When an In atom (bonded to 6 O at 2.05 to 2.28 Å) in amorphous In-Zn mixed oxide with a molar In-to-Zn ratio of 2:1 (defect-free, quenched sample 6) is calculated with HSE06 on r2SCAN geometries (remark: such values missed their lab check, which had only other elements; a learned potential made the glass), the quadrupole coupling C_Q of ¹¹⁵In is -257 MHz.
When gaseous NbBr2 (name: niobium dibromide) is calculated with binary-encounter-Bethe (BEB) theory on G0W0 levels//ωB97X-D3(BJ) (remark: not checked against measurements), the peak total electron-impact ionization cross section is 14.3 Å² and the electron energy at the peak of the ionization cross section is 60 eV.
We ran DFT-HSE06 on N_O defect near the interface between amorphous Al2O3 and the amorphous InGaZnO4 beneath it (0.6 Å into the amorphous InGaZnO4 from interface 2, at a site bonded to 1 Al + 1 Ga + 1 In, Fermi level at the VBM of amorphous InGaZnO4, against N2 molecules and O2 molecules) (remark: one site in one model; includes a wider rearrangement of the stack; not converged with the cell's size; an unsure charge correction; its depth differs with its charge; not checked against measurements) and found that its formation energy (charge +5) is -4.25 eV and its formation energy (charge +4) is -2.30 eV.
When an In atom (neighbours O at 2.08, 2.18, 2.21, 2.28 and 2.31 Å; H at 2.02 Å; nearest metal Zn at 2.96 Å; 2.02 Å from the defect) at an O vacancy with one H 2.0 Å away (charge 0; as H on metal; the missing O was bonded to 2 In and 2 Zn; the metals nearest to the vacant site are In at 2.1 Å, In at 2.2 Å, Zn at 2.2 Å, Zn at 2.4 Å and Zn at 3.4 Å) in a-InGaZnO (In:Ga:Zn = 2:1:1) is calculated with DFT-r2SCAN (remark: a learned potential made the glass; it may ionize in a larger cell; this form is never the stable one in HSE06), the net s spin on the atom (in its PAW sphere) is 0.008 electrons, the net p spin on the atom (in its PAW sphere) is 0.008 electrons and the net d spin on the atom (in its PAW sphere) is 0.002 electrons.
We ran PBEsol ΔSCF on r2SCAN+rVV10 geometries on a Si atom (bonded to H and 2 N, and to 2 Ru of the surface) of intact adsorbed SiH2(NEt2)2 on Ru(0001) slab with an ordered (2×2) overlayer of O adatoms in threefold hcp positions (¼ monolayer) (coverage 0.57 per nm²) (remark: not checked against measurements; partly dissociated, with a bond stretched by over 18%; at best metastable, as a reacted form is lower; a bond of the surface opens) and found that its core-level Si 2p3/2 binding-energy shift (relative to Si bonded to 2 H and 2 N in gaseous SiH2(NEt2)2, after adding the adsorbate-free surface's work function) is -0.18 eV.
When Sc incorporated on the Al sublattice complexed with the N self-interstitial in wurtzite aluminum nitride (P6_3mc, hexagonal) (in its lowest form at each charge) is calculated with DFT-HSE06 (remark: not checked against measurements), the relaxation volume (charge -1, Fermi level at the valence band top) is 16.7 Å³, the relaxation volume (charge -1, Fermi level at the conduction band bottom) is 9.7 Å³, the slope of the formation energy with tensile biaxial strain in the (001) plane (charge -1, Fermi level at the valence band top) is -575 meV/%, the slope of the formation energy with tensile strain under uniaxial stress along [100] (charge -1, Fermi level at the valence band top, minimum over orientations) is -206 meV/% and the slope of the formation energy with tensile strain under uniaxial stress along [100] (charge -1, Fermi level at the valence band top, maximum over orientations) is -200 meV/%.
We ran PBEsol on HSE06 geometries on Ni on Mg's site in MgO (Fm-3m) (charge -1, spin 1/2, about D2h symmetry, nucleus: Mg with 6 O at 1.99 to 2.12 Å, 4.23 Å from the atom with the most spin, mean of 2 alike) (remark: not a gapped ground state in this method; the isotropic part lacks core polarization) and found that its isotropic ²⁵Mg hyperfine coupling a is -0.91 MHz and its axial ²⁵Mg hyperfine coupling b (A∥ = a + 2b) is -0.14 MHz.
We ran DFT (LDA) on polar orthorhombic (Pca21) ZrO2 with uncompensated vacancies on 1.56% of the O sites (clamped to the polar phase's (001) plane at -2% biaxial strain, in its own lowest orientation, Zr32O63 cell) (remark: not checked against measurements) and found that its shortest edge of the pseudocubic cell is 4.916 Å, its middle edge of the pseudocubic cell is 5.108 Å and its longest edge of the pseudocubic cell is 5.228 Å.
When gaseous RuCl2(CO) (name: carbonyldichlororuthenium) is calculated with binary-encounter-Bethe (BEB) theory on G0W0 levels//ωB97X-D3(BJ) (remark: not checked against measurements), the electron-impact ionization rate coefficient (Maxwellian electrons, kT = 2 eV) is 3.6e-16 m³/s, the electron-impact ionization rate coefficient (Maxwellian electrons, kT = 3 eV) is 3.1e-15 m³/s, the electron-impact ionization rate coefficient (Maxwellian electrons, kT = 5 eV) is 2.1e-14 m³/s and the electron-impact ionization rate coefficient (Maxwellian electrons, kT = 10 eV) is 1.1e-13 m³/s.
We ran r2SCAN+rVV10 on the band of the skeletal bend at CH bonded to two C and Hf (the lower in wavenumber of 2 such; 4 modes per cell) at the reacting site after the step O-Hf(C5H5)2Cl* + H2O → O-Hf(C5H5)2(OH)* + HCl (earlier: HfCp2Cl2 binds at O-H and loses Cl as HCl) on Q³ α-cristobalite SiO2(101) surface (4.9 SiOH nm⁻²) (1.6 nm² cell) (remark: such values missed their lab check in r2SCAN+rVV10; the product may have lower forms) and found that its harmonic wavenumber of the band's lowest mode is 628 cm-1 and its harmonic wavenumber of the band's highest mode is 640 cm-1.
We ran PBEsol on r2SCAN geometries on Si in solid solution in tungsten (Pm-3n, cubic) (remark: the same calculation in r2SCAN missed its lab check on differences between solutes) and found that its equilibrium activation energy of diffusion by vacancies, from its most stable site is 6.08 eV.
We ran harmonic transition-state theory on r2SCAN+rVV10//rev-vdW-DF2 on oxygen-assisted abstraction Rh(CH2CHCH2)(CO)2* + O* → Rh(CH2CHCH2)(CO)* + CO2* on Rh(111) precovered with 7.9 O per nm² (1.01 nm² cell) (remark: the same calculation in rev-vdW-DF2 missed its lab check on clean surfaces' barriers; the layer rearranges into a higher form than its reference, and a lower one may exist; the search may have missed a lower arrangement of the layer; the slab's lower magnetic state isn't used; may be too fast, as any rise to the separated fragments isn't counted) and found that its log10 of the forward rate constant in s⁻¹ (200 °C, per site at unit coverages) is -2.5, its log10 of the forward rate constant in s⁻¹ (300 °C, per site at unit coverages) is 0.2 and its log10 of the forward rate constant in s⁻¹ (400 °C, per site at unit coverages) is 2.1.
When the nearest metal to an H on metal at an O vacancy holding one H (charge +1) in amorphous In-Ga-Zn oxide (In:Ga:Zn = 5:1:3) is calculated with HSE06 on r2SCAN geometries (remark: such values missed their lab check, which had only other elements; a learned potential made the glass; some sites aren't minima in HSE06; some sites include a lasting rearrangement of the glass), the size of the quadrupole coupling C_Q of ¹¹⁵In (mean over 7 sites where that is In) is 226 MHz, the size of the quadrupole coupling C_Q of ¹¹⁵In (lowest of 7 sites where that is In) is 89 MHz, the size of the quadrupole coupling C_Q of ¹¹⁵In (highest of 7 sites where that is In) is 295 MHz, the scatter (1σ) of the size of the quadrupole coupling C_Q of ¹¹⁵In (over 7 sites where that is In) is 74 MHz and the size of the quadrupole coupling C_Q of ¹¹⁵In (mean over the 4 sites where it's bonded to 5 O and 1 H) is 209 MHz.
We ran rev-vdW-DF2 on SiCl4 adsorbed on Ni/Si-terminated NiSi(111) precovered with 1.9 acac per nm² (1.54 nm² cell, acac: acetylacetonate) (remark: this method missed its lab check on clean surfaces) and found that its adsorption energy (negative if bound) is -0.51 eV.
We ran rev-vdW-DF2 on an ordered monolayer of the thiol C12H26S (R-SH → RS* + ½ H2, R = dodecyl) on pristine (110) facet of Cu (3.72 molecules per nm², 1 per cell) (remark: not checked against measurements; without the metal adatoms that real thiolates bind; a thicker slab binds a little more weakly) and found that its reaction energy per molecule (from the uncoated surface and the gas, negative if favourable) is -2.31 eV and its reaction energy per area (from the uncoated surface and the gas, negative if favourable) is -8.6 eV/nm².
When a Zn atom (bonded to 4 O; 3.04 Å from the defect) at an O vacancy holding two H (charge 0; as two H on metals; the missing O was bonded to 1 In and 3 Zn; nearest metals Zn at 1.8 Å, In at 1.8 Å, Zn at 2.2 Å, Zn at 2.7 Å and In at 3.2 Å) in amorphous In-Zn oxide (In:Zn = 1:2) is calculated with HSE06 on r2SCAN geometries (remark: such values missed their lab check; a learned potential made the glass), the quadrupole coupling C_Q of ⁶⁷Zn is 23.6 MHz.
When Be incorporated on the Si sublattice complexed with Sc incorporated on the Si sublattice in 4H-silicon carbide (4H polytype, charge -2, spin 1/2, on the hexagonal site of Si and the quasi-cubic site of Si, about Cs symmetry, nucleus: Si with 4 C at 1.83 to 1.90 Å, 1.83 Å from the atom with the most spin, mean of 2 alike) is calculated with PBEsol on HSE06 geometries (remark: the isotropic part lacks core polarization), the isotropic ²⁹Si hyperfine coupling a is 20.2 MHz and the axial ²⁹Si hyperfine coupling b (A∥ = a + 2b) is 0.02 MHz.
We ran PBEsol on r2SCAN geometries on vacancy-mediated Au diffusion in vanadium aluminum carbide (P6_3/mmc, hexagonal) (on Al's site, paired with a vacancy of Al) (remark: the same calculation in r2SCAN missed its lab check; diffusion in real samples may be far faster) and found that its activation energy of diffusion with equilibrium vacancies (against bulk Al) is 3.71 eV.
We ran rev-vdW-DF2 on MoCl4* + Si* ⟶ MoCl3* + SiCl* on the mixed Mo-Si termination of tetragonal MoSi2(110) and found that its Mo-Cl distance in the transition state (breaking bond) is 3.58 Å, its Cl-Si distance in the transition state (forming bond) is 2.50 Å, its magnitude of the transition state's imaginary frequency (rigid slab) is 90 cm-1, its net Bader charge on the adsorbate in the transition state is -1.08 e and its zero-point correction to the forward barrier is -0.03 eV.
We ran PBEsol ΔSCF on r2SCAN+rVV10 geometries on a C atom (in CH3O; bonded to 3 H and O) of the adsorbed product of the step MeOH → OMe* + H* (MeOH dissociates at a bond to H) on bare TiN(100) (coverage 0.86 per nm²) (remark: its lab check passed, but had no case like this; the program warned about the relaxation's electronic state; the product may have lower forms; the hole is probably overscreened in this small cell) and found that its core-level C 1s binding energy (from the Fermi level, calibrated to one measured line) is 286.65 eV.
When the V_N + 2H defect close to the interface of Si3N4 on the polar faces of GaN (1.4 Å into the GaN from interface 1, the Ga face, (0001), of GaN against Si3N4) is calculated with DFT-HSE06 (remark: one site in one model; the passivant doesn't stay bonded at the defect; its depth differs with its charge; not checked against measurements), the passivation reaction energy (negative if exothermic) exchanging atoms with H2 molecules (Fermi level at mid-gap of GaN) is -0.50 eV.
When Al on Sn's site in rutile SnO2 (P42/mnm) is calculated with DD-RSH-CAM (remark: not converged with the cell's size; the carriers may be the host's own; a charge may not be stable; the host's gap may be too wide; this method missed its lab check), the transition level above valence band (+3/0) is 1.68 eV and the transition level below conduction band (+3/0) is 2.46 eV.
We ran r2SCAN+rVV10//rev-vdW-DF2 on the dissociation of adsorbed MoO2I2 into adsorbed MoOI2 and O on NH-precovered Mo(110) (10.7 NH per nm²) (1.12 nm² cell) (remark: the same calculation in rev-vdW-DF2 missed its lab check on clean surfaces' barriers; the saddle has no imaginary mode on a rigid slab; the layer rearranges into a higher form than its reference, and a lower one may exist) and found that its energy of the transition state relative to the gas-phase reactant is -3.15 eV and its energy of the transition state less that on the clean surface, both relative to the gas is 3.40 eV.
When the aqueous cleavage of the Si-Ge bond of SiH2(GeH3)-GeH3 (a cluster model of SiGe) by OH⁻ (no further explicit waters, etchant at 1 mol/L, associative path) is calculated with LC-ωPBE-D3(BJ)/SMD//B3LYP-D4 (remark: this method missed its lab check; with so few waters the barrier may be far off; ωB97M-V's barriers for Ge and SiGe are far above those from measured etch rates), the Gibbs energy barrier at 25 °C (largest rise from the reactants or any minimum reached first) is 33.3 kJ/mol and the log10 of the Eyring rate per bond in s⁻¹ (25 °C, 1 mol/L of etchant) is 7.0.